crystal, symmetry, case, method, remark, result
Co2Si, Pnma, "silicon atoms randomly occupying cobalt lattice sites, 6.2 per 100 lattice sites, i.e. 9% of the Co sublattice, ferromagnetic initialization, static lattice, directionally averaged", r2SCAN + Kubo-Greenwood on PBEsol geometries, "may be somewhat high, as the method gives the perfect crystal a resistivity too; the host has few or slow carriers, so it may be off severalfold; any ferromagnetism of this host is weak, and may not be real; this functional tends to overestimate metals' moments", residual resistivity ρ_↑ of the spin channel parallel to the initial magnetic moments 230 micro-ohm cm; single-spin-channel residual resistivity ρ_0 (spin antiparallel to the initial magnetisation) 740 micro-ohm cm
4H-SiC, -, "Mg-Mg pair (MgSi–MgSi), hexagonal and quasi-cubic Si sites, net spin 2 μB at charge 0 and 3 μB at charge -1, metastable configuration at charge -1", r2SCAN, the spin is unsure; may be a broken-symmetry spin state; such values missed their lab check, luminescence band width at 0 K for capture of an electron by the defect with charge 0 0.28 eV
Si adatom on Fe2P-structured Pd2Si(11-20) with Pd termination, -, ideal surface with the energetically preferred termination, r2SCAN, "not checked against measurements; the vibrations may not be converged with the k-points; a lower path may exist; no saddle was resolved above the path's highest minimum; the saddle point is unconfirmed; this ideal face wouldn't be stable in equilibrium; the crystal distorts easily, so it may depend on the cell; may be far off, as the crystal is nearly unstable; an unusually large prefactor, for which the harmonic approximation is untested", harmonic TST attempt frequency for the [001] hop 2200 THz
bare amorphous InGaZnO4, -, "Si atom (in a molecule with no bond to the surface; bonded to 4 C) of intact adsorbed SiMe4, coverage 0.86 per nm²", r2SCAN on r2SCAN+rVV10 geometries, "one small patch, and a learned potential made the glass", "ground-state Bader charge of Si 2.78 e; final-state Bader charge of Si, including the core-hole charge 1.80 e; core-hole-induced increase in the adsorbate's Bader electron count (overestimates CT) 0.12"
Mg(η5-C5H5)2 on clean titanium (0001), -, "not dissociated, surface concentration 0.84E14 cm-2", r2SCAN+rVV10, "this method missed its lab check; the slab's magnetism is unchecked; the slab's magnetism is probably much exaggerated; at best metastable, as a reacted form is lower in r2SCAN+rVV10", "electronic adsorption energy ΔE_ads, exothermic negative -3.12 eV"
"the second transition state in the aqueous oxidation of the Si-Ge bond of Si(OH)2-Ge on an edge of a ten-atom cage cut from silicon and capped with H, as on a (100) face, with Si elsewhere (a cluster model of SiGe) by H2O2", -, "3 further explicit waters, etchant at 1 mol/L, multistep oxidation; at this point: 2 H transfers", ωB97M-V/SMD//B3LYP-D4, -, Si–Ge(leaving group) Wiberg bond index 0.80; IAO charge on the central Si atom 1.19 e; charge of the departing Ge atom in the intrinsic atomic orbital basis -0.17 e
GB diffusion of Sn in the Σ5 (310)[001] symmetric tilt GB of fcc Rh, -, -, PBEsol, the same calculation in r2SCAN missed its lab check, segregation energy referenced to the solute's lowest-energy site in bulk Rh (negative values favor segregation) -0.64 eV
single silicon adatom on a bare RuAl(110) surface, -, -, rev-vdW-DF2, not checked against measurements, adsorption energy relative to the free atom (negative = bound) -5.683 eV